Computed values

Q: What does PBE give for a (10-10) film of CdSe (about 8 Å thick)?
A: The lattice constant a is 4.374 Å, the lattice constant b is 7.142 Å, the mean distance to the nearest neighbour is 2.602 Å and the height between the outermost atoms is 5.591 Å.